crystal & space group & system & functional & remark & result \\
\hline
Si & Fd$\bar{3}$m & under uniaxial tension along [211], all other stress components relaxed & r2SCAN meta-GGA & - & Young's modulus (at small strain) 175 GPa \\
isolated slab with 6 metal-atom layers built from bulk ferroelectric Pca21 Hf$_{0.5}$Zr$_{0.5}$O$_2$ in the (001) orientation & - & polar axis c, Hf and Zr in alternate planes, 1×2 cell, with 2 × (OH⁻ added on the positive face and H⁺ added on the negative face), doped with 1 La for Hf and 1 interstitial H per 53 Å² cell, dopants in the outermost cation layer at the polarization's negative face & one-shot HSE06 on r2SCAN+rVV10 orbitals and geometries & not checked against measurements; sensitive to the arrangement of H; the k-mesh can miss a band edge & ionisation energy (polarization's positive face) 7.59 eV; ionisation energy (polarization's negative face) 6.13 eV; electron affinity (polarization's positive face) 2.35 eV; electron affinity (polarization's negative face) 0.89 eV; calculated band gap (counting any surface states) 5.24 eV \\
amorphous Ga-Zn-O with Ga:Zn = 1:2 & - & O atom (bonded to 3 Ga and 1 Zn; 2.81 Å from the defect) at an O vacancy holding one H (charge +1; as H on metal; the missing O was bonded to 2 Ga and 1 Zn; nearest metals Ga at 1.8 Å, Zn at 1.9 Å, Zn at 2.5 Å, Ga at 3.2 Å and Zn at 3.6 Å) & LAK on r2SCAN geometries & such values missed their lab check; a learned potential made the glass; includes a lasting rearrangement of the glass & quadrupole coupling C_Q of ¹⁷O 1.58 MHz \\
dissociation of adsorbed AlH(N(CH$_3$)$_3$) into adsorbed AlH and adsorbed N(CH$_3$)$_3$ on Mo(110) & - & - & harmonic transition-state theory on r2SCAN+rVV10//rev-vdW-DF2 & the same calculation in rev-vdW-DF2 missed its lab check on barriers & log10 of the forward rate constant in s⁻¹ (200 °C) -1.0; log10 of the forward rate constant in s⁻¹ (300 °C) 1.5; log10 of the forward rate constant in s⁻¹ (400 °C) 3.2; log10 of the backward rate constant in s⁻¹ (300 °C, per site at unit coverages) 5.5 \\
clean W(110) & - & reaction Hf(NEtMe)4 → C12H31HfN4* + H* (by C-H scission; Hf(NEtMe)4 = tetrakis(ethylmethylamido)hafnium) at a full inhibitor layer of acetylacetone (enol) (bound by Hacac → C5H7O2* + ½ H2; 2.7 per nm²), less one molecule per cell,, simulation cell cross-section 1.48 nm² & rev-vdW-DF2//r2SCAN+rVV10 & not checked against measurements; an unconfirmed saddle & transition-state energy (relative to the separated reactants) -0.23 eV; activation barrier (from the adsorbed state) 0.68 eV; shift of the transition-state energy by the inhibitor (inhibited less uninhibited surface, each at its best site) 2.60 eV \\
gaseous SiMe3(tBu)⁺ & - & doublet, cation of: (tert-butyl)trimethylsilane & ωB97X-D3(BJ) & - & Hirshfeld charge on the Si atom 0.49 e; Hirshfeld charge on each methyl ligand 0.02 e; Hirshfeld charge on the tert-butyl ligand 0.46 e; Hirshfeld spin population on the Si atom 0.19; Hirshfeld spin population on each methyl ligand 0.03; Hirshfeld spin population on the tert-butyl ligand 0.71 \\
amorphous InGaZnO$_4$ & - & Ga atom (bonded to 5 O at 1.89 to 2.04 Å), quenched, defect-free, sample ID 6 & LAK on r2SCAN geometries & such values missed their lab check; a learned potential made the glass & quadrupole coupling C_Q of ⁷¹Ga 11.1 MHz \\
amorphous In-Zn-O with In:Zn = 1:1 & - & In atom (neighbours O at 2.04, 2.16, 2.31 and 2.41 Å; nearest metal Zn at 3.22 Å; 1.83 Å from the defect) with the most spin in its sphere at an O vacancy (charge +1; the missing O was bonded to 1 In and 3 Zn; nearest metals In at 1.8 Å, Zn at 1.9 Å, Zn at 2.2 Å, Zn at 2.6 Å and Zn at 3.3 Å) & HSE06 on r2SCAN geometries & not checked against measurements; a learned potential made the glass; it may ionize in a larger cell; this method's Ga and In couplings were 30 to 70% too small in two measured radicals; the isotropic part lacks core polarization; this form is never the stable one in HSE06 & isotropic ¹¹⁵In hyperfine coupling 3951 MHz; principal ¹¹⁵In hyperfine value (smallest in size) 3869 MHz; principal ¹¹⁵In hyperfine value (middle in size) 3872 MHz; principal ¹¹⁵In hyperfine value (largest in size) 4111 MHz \\
gaseous SiF3(NCO) & - & name: trifluoro(isocyanato)silane & ωB97M-V//ωB97X-D3(BJ) & - & N 2p share of the orbital emptied by vertical ionization 57 %; O 2p share of the orbital emptied by vertical ionization 35 %; F 2p share of the orbital emptied by vertical ionization 5 %; root-mean-square radius of the orbital emptied by vertical ionization 1.6 Å \\
Σ29 (423)[11-2] symmetric tilt grain boundary in rock-salt TiN & - & - & RPBE & not checked against measurements & grain boundary energy 2.130 J/m² \\
amorphous WO3 with 4.1 OH per nm² (a model of tungsten's native oxide) & - & reaction O-H* + HfCl4 → O-HfCl3* + HCl at a full inhibitor layer of (dimethylamino)trimethylsilane (bound by SiMe3(NMe2) + H* → SiC3H9* + C2H7N; 2.7 per nm²), 1.46 nm² cell & rev-vdW-DF2//r2SCAN+rVV10 & not checked against measurements; one patch of a glass that a learned potential made & reaction energy (from the separated reactants to the separated products) 1.33 eV \\
LaCu2 & P6/mmm & - & RPBE & not checked against measurements & Fermi surface area summed over both spins 26.0 Å⁻²; mean Fermi velocity 5.80 ×10⁵ m/s; density of states at the Fermi level 0.638 states/(eV atom) \\